Simulation summary

## VTiGeC in P-6m2
r²SCAN results
energy of formation: -0.70 eV per atom

## NbK5O5 in C2/c
r²SCAN results
energy of formation: -2.08 eV per atom

## Nb2TiTe6 in C2/m
r2SCAN+rVV10 results
energy of formation: -0.62 eV per atom

## IrRh5S8 in F-43m
r²SCAN results
energy of formation: -0.51 eV per atom

## K2(ClF4)(HF2) in P-1
r²SCAN results
energy of formation: -1.87 eV per atom

## Na3MnIn3Cl8 in R-3m
r2SCAN+U+rVV10 results
energy of formation: -1.50 eV per atom

## Ti2Y2GeSi in P4mm
r²SCAN results
energy of formation: -0.78 eV per atom

## Pd5HfAs in P4/mmm
r²SCAN results
energy of formation: -0.68 eV per atom

## Au2YLa in P4/mmm
r²SCAN results
energy of formation: -0.88 eV per atom

## RbK3O(NO2)2 in Immm
r²SCAN results
energy of formation: -1.01 eV per atom

## AlGa2AgSc4 in R-3m
r²SCAN results
energy of formation: -0.51 eV per atom

## NiSbF in Pmmn
r²SCAN results
energy of formation: -0.84 eV per atom

## Zn4Ag3MgCa2 in P-4m2
r²SCAN results
energy of formation: -0.20 eV per atom

## VCs3Br6 in R-3c
r2SCAN+U+rVV10 results
energy of formation: -1.67 eV per atom

## Sn2Mg3Ca in C2/m
r²SCAN results
energy of formation: -0.37 eV per atom

## Pt9RhHf2 in P4/mmm
r²SCAN results
energy of formation: -0.75 eV per atom

## AlTi3C in Cmcm
r²SCAN results
energy of formation: -0.66 eV per atom

## AuBr2Cl in P21/c
r2SCAN+rVV10 results
energy of formation: -0.26 eV per atom

## HfRhCuIn in F-43m
r²SCAN results
energy of formation: -0.50 eV per atom

## Ga4Ni4Sr3 in I-43m
r²SCAN results
energy of formation: -0.42 eV per atom

## ScHfPd4Si2 in Amm2
r²SCAN results
energy of formation: -0.89 eV per atom

## Na2Au in I4/mcm
r²SCAN results
energy of formation: -0.28 eV per atom

## Ba10N5ClF4 in R-3m
r²SCAN results
energy of formation: -1.89 eV per atom

## C10H10O7 in P-1
r2SCAN+rVV10 results
energy of formation: -0.59 eV per atom

## GaZrY in I4/mmm
r²SCAN results
energy of formation: -0.52 eV per atom

## C19H16AuClN2 in Cc
r2SCAN+rVV10 results
energy of formation: -0.01 eV per atom

## BaY2CrN4 in Cmcm
r²SCAN results
energy of formation: -1.39 eV per atom

## Sr3SiO in Imma
r2SCAN+rVV10 results
energy of formation: -1.53 eV per atom

## Ho5Co2Bi in I4/mcm
r²SCAN results
energy of formation: -0.35 eV per atom

## Rh2HfLa in P4/mmm
r²SCAN results
energy of formation: -0.79 eV per atom

## Ba2SrAg6 in P6/mmm
r²SCAN results
energy of formation: -0.28 eV per atom

## Ga3Ti12Sb in Pmmm
r²SCAN results
energy of formation: -0.36 eV per atom